SrMg2Cu (#63)
functional: r²SCAN
ε″ (interband, 3 eV): 5.0
ε″ (interband, 5 eV): 2.4

Sr4InBi (#59)
functional: r²SCAN
ε″ (interband, 3 eV): 11
ε″ (interband, 5 eV): 4.7

AgGa3Al2 (#12)
functional: r²SCAN
ε″ (interband, 0.5 eV): 253
ε″ (interband, 0.75 eV): 156
ε″ (interband, 1 eV): 99
ε″ (interband, 1.25 eV): 71
ε″ (interband, 1.5 eV): 48
ε″ (interband, 2 eV): 23

Sc2PdPt (#225)
functional: r²SCAN
ε″ (interband, 0.5 eV): 91
ε″ (interband, 0.75 eV): 21
ε″ (interband, 1 eV): 10
ε″ (interband, 1.25 eV): 8.4
ε″ (interband, 1.5 eV): 8.3
ε″ (interband, 2 eV): 5.8

Ba2PdAl (#160)
functional: r2SCAN+rVV10
ε″ (interband, 3 eV): 3.4
ε″ (interband, 5 eV): 2.2

Ta2Pd9Au (#123)
functional: r²SCAN
ε″ (interband, 3 eV): 23
ε″ (interband, 5 eV): 7.0

MoPt2 (#139)
functional: r²SCAN
ε″ (interband, 3 eV): 22
ε″ (interband, 5 eV): 9.6

Mg3Ir2Cu (#65)
functional: r²SCAN
ε″ (interband, 3 eV): 11
ε″ (interband, 5 eV): 6.1

CuAg2Au8 (#12)
functional: r²SCAN
ε″ (interband, 3 eV): 6.6
ε″ (interband, 5 eV): 4.5

Hf4RhZn (#123)
functional: r²SCAN
ε″ (interband, 3 eV): 17
ε″ (interband, 5 eV): 9.2

V3Zn2C (#213)
functional: r²SCAN
ε″ (interband, 3 eV): 14
ε″ (interband, 5 eV): 12

ThRu2 (Fd-3m)
functional: r²SCAN
ε″ (interband, 0.5 eV): 122
ε″ (interband, 0.75 eV): 113
ε″ (interband, 1 eV): 82
ε″ (interband, 1.25 eV): 79
ε″ (interband, 1.5 eV): 36
ε″ (interband, 2 eV): 28

Cu3GaSe4 (#121)
functional: r²SCAN
ε″ (interband, 3 eV): 2.4
ε″ (interband, 5 eV): 6.8

Zr4AlC2S (P-6m2)
functional: r²SCAN
ε″ (interband, 0.5 eV): 43
ε″ (interband, 0.75 eV): 35
ε″ (interband, 1 eV): 28
ε″ (interband, 1.25 eV): 24
ε″ (interband, 1.5 eV): 22
ε″ (interband, 2 eV): 14

V4W3Ru (Pmmm)
functional: r²SCAN
ε″ (interband, 0.5 eV): 63
ε″ (interband, 0.75 eV): 44
ε″ (interband, 1 eV): 44
ε″ (interband, 1.25 eV): 42
ε″ (interband, 1.5 eV): 36
ε″ (interband, 2 eV): 31

SrAg6Al6 (#71)
functional: r²SCAN
ε″ (interband, 3 eV): 11
ε″ (interband, 5 eV): 4.1

Ni9SnSi2 (#123)
functional: r²SCAN
ε″ (interband, 0.5 eV): 27
ε″ (interband, 0.75 eV): 55
ε″ (interband, 1 eV): 83
ε″ (interband, 1.25 eV): 68
ε″ (interband, 1.5 eV): 49
ε″ (interband, 2 eV): 25

Tb (elemental terbium) (#229)
functional: r²SCAN
ε″ (interband, 3 eV): 12
ε″ (interband, 5 eV): 5.6

Sc2HfSi2 (#127)
functional: r²SCAN
ε″ (interband, 0.5 eV): 54
ε″ (interband, 0.75 eV): 43
ε″ (interband, 1 eV): 26
ε″ (interband, 1.25 eV): 19
ε″ (interband, 1.5 eV): 12
ε″ (interband, 2 eV): 16

PdZr6Cl15 (#229)
functional: r2SCAN+rVV10
ε″ (interband, 0.5 eV): 1.4
ε″ (interband, 0.75 eV): 0.76
ε″ (interband, 1 eV): 0.17
ε″ (interband, 1.25 eV): 3.2
ε″ (interband, 1.5 eV): 5.3
ε″ (interband, 2 eV): 2.2

Cr2GeC (chromium germanium carbide) (#166)
functional: r²SCAN
ε″ (interband, 3 eV): 15
ε″ (interband, 5 eV): 11

CaLaN4 (#5)
functional: r²SCAN
ε″ (interband, 0.5 eV): 59
ε″ (interband, 0.75 eV): 14
ε″ (interband, 1 eV): 5.2
ε″ (interband, 1.25 eV): 2.3
ε″ (interband, 1.5 eV): 1.3
ε″ (interband, 2 eV): 0.67

Sr2Cu4GaSn3 (#115)
functional: r²SCAN
ε″ (interband, 3 eV): 8.5
ε″ (interband, 5 eV): 5.9

Ir2HfAl (#123)
functional: r²SCAN
ε″ (interband, 0.5 eV): 6.6
ε″ (interband, 0.75 eV): 7.6
ε″ (interband, 1 eV): 9.5
ε″ (interband, 1.25 eV): 23
ε″ (interband, 1.5 eV): 18
ε″ (interband, 2 eV): 11